Calculated properties

Q: What does revPBE give for the monoclinic AuIn2Sn2(001) surface in C2/m (t_film = 19.1 Å)?
A: The density of states within about 0.2 eV of the Fermi level is 0.493 states/eV per atom.